Simulation summary

According to r2SCAN on r2SCAN+rVV10 geometries, 2H-MoS2 (P63/mmc) with Nb on 3.12% of the Mo sites (5.8×10²⁰ cm⁻³) (bulk layered crystal, periodic array of neutral dopants, at the undoped r2SCAN+rVV10 lattice) (remark: the same calculation in HSE06 missed its lab check) has a change from spin-orbit coupling in the optical effective mass (undoped host with as many holes in rigid bands) of 0.0 %.
According to PBEsol on r2SCAN geometries, Bi migration by the vacancy mechanism in NiSi in Pnma (on Si's site, paired with a vacancy of Si, axes b < a < c) (remark: not checked against measurements) has a solute-vacancy binding energy (positive if they attract) of 0.69 eV.
At the binary-encounter-Bethe (BEB) theory on G0W0 levels//ωB97X-D3(BJ) level, gaseous MoCl3(OEt) (name: trichloro(ethoxo)molybdenum) (remark: not checked against measurements) shows a peak total electron-impact ionization cross section of 22.5 Å² and an electron energy at the peak of the ionization cross section of 73 eV.
At the transition-state theory on rev-vdW-DF2//r2SCAN+rVV10 level, the reaction O-Y(MeCp)2* + O3 → O-Y(MeCp)(MeCpO3)* (oxidant's insertion; following O-H* + Y(MeCp)3 → O-Y(MeCp)2* + MeCpH; the grafted Y is bonded to one O and one OH of the surface) on α-cristobalite SiO2(101) with 4.9 single silanols per nm² (1.63 nm² cell) (remark: not checked against measurements; an electron probably moves on adsorption; its electronic state is in doubt; one determinant describes ozone poorly; the surface has already gained unpaired spins) shows a log10 of the rate constant of crossing the barrier in s⁻¹ (from the adsorbed state, 100 °C) of 8.4, a log10 of the rate constant of crossing the barrier in s⁻¹ (from the adsorbed state, 200 °C) of 9.0, a log10 of the rate constant of crossing the barrier in s⁻¹ (from the adsorbed state, 300 °C) of 9.4 and a log10 of the rate constant of crossing the barrier in s⁻¹ (from the adsorbed state, 400 °C) of 9.7.
According to PBEsol on rescaled r2SCAN geometries, a self-supporting film (orientation (100), thickness 1.91 nm) of OsSi in Pm-3m, no. 221 (atomic layers: 13, termination: Si on both faces) (remark: not checked against measurements) has an excess energy over the bulk crystal (0 K, surplus atoms referred to diamond Si) of 0.181 eV/atom and an excess energy per nominal surface area (0 K, surplus atoms referred to diamond Si) of 2.19 J/m².
According to r2SCAN on PBEsol geometries, a random distribution of Mg on the Al sublattice of Al3Sc in Pm-3m, no. 221 (8% of Al sites, equivalent to 5.8 per 100 total lattice sites) has a rough share of the projected density of states at the Fermi level (on Sc) of 73 %, a rough share of the projected density of states at the Fermi level (on Al) of 26 % and a rough share of the projected density of states at the Fermi level (on Mg) of 2 %.
According to RPBE//rev-vdW-DF2, bond scission in N(CH3)2* yielding CH3NCH2* + H* on Al-terminated Al3Ta(110) after adsorption of an additional 17.2 Al atoms nm⁻² (1.4 nm² of surface per periodic cell) (remark: the surface itself rearranges; the barrier may be too high, as the path starts above the reactants' lowest state; the saddle has no imaginary mode on a rigid slab) has a reverse activation barrier from the separately adsorbed products of 0.64 eV.
At the PBEsol on r2SCAN+rVV10 geometries level, perovskite SrTiO3 with 2 Na for Sr and 1 O vacancy in 8 formula units (lowest arrangement found, stress-free, space group P1, pseudocubic axes a ≤ b ≤ c) (remark: not checked against measurements; its symmetry isn't settled) shows a mean Born effective charge of Sr along a of 2.47 e, a mean Born effective charge of Sr along b of 2.42 e, a mean Born effective charge of Sr along c of 2.61 e, a mean Born effective charge of Na along a of 1.12 e, a mean Born effective charge of Na along b of 1.17 e and a mean Born effective charge of Na along c of 1.13 e.
According to HSE06, a C dopant on an O site (C_O) in rutile SnO2 (total spin moment of 0 μB in the +4 charge state and 1 μB in the +3 charge state, with a metastable structure in the +3 charge state) (remark: it has rearranged away from the named sites; one charge is never the lowest (negative U); the same atoms are lower as another defect; an unsure charge correction) has a transition level above valence band (+4/+3) of 2.33 eV and a transition level below conduction band (+4/+3) of 0.53 eV.
At the r2SCAN ΔSCF on r2SCAN+rVV10 geometries level, a Br atom (no bond to the surface; accepting 3 H bonds from O) of reacted HBr (split into Br (with no bond to the surface) and H (on O)) on AlN(0001) slab with a mixed top termination of 75% Al–OH and 25% Al–H2O (surface coverage 1.00 nm⁻²) (remark: its lab check passed, but had no case like this; the slab has an unscreened polarization field; the surface is metastable, as it has a lower form; the slab's own field lowers the top's lines by roughly 0.55 eV against the substrate's; other products may be lower) shows a core-level Br 3d5/2 binding energy (from the vacuum level of the adsorbate-free surface, calibrated to one measured line) of 72.73 eV.
According to r2SCAN, Ga-site-doped GaAs (F-43m) with 3.4×10²⁰ Ca atoms per cm³ (1.56% of that sublattice) (periodic charge-neutral doping, pristine r2SCAN lattice constants) (remark: not checked against measurements) has a change from spin-orbit coupling in the Fermi level's depth in the band (undoped host with as many holes in rigid bands) of 0.086 eV.
According to DD-PBE0 on HSE06 geometries, a Co dopant on a Ti site (Co_Ti) in rutile TiO2 in P42/mnm, no. 136 (charge +2, spin 3/2, about Cs symmetry, nucleus: O with 3 Ti at 1.87 to 2.14 Å, 2.72 Å from the atom with the most spin) (remark: a lower, rearranged state exists) has an isotropic ¹⁷O hyperfine coupling a of -2.86 MHz, an axial ¹⁷O hyperfine coupling b (A∥ = a + 2b) of 1.70 MHz, a quadrupole coupling eQVzz/h of ¹⁷O of -1.81 MHz and a net spin on the atom (in its Voronoi cell) of 0.055 electrons.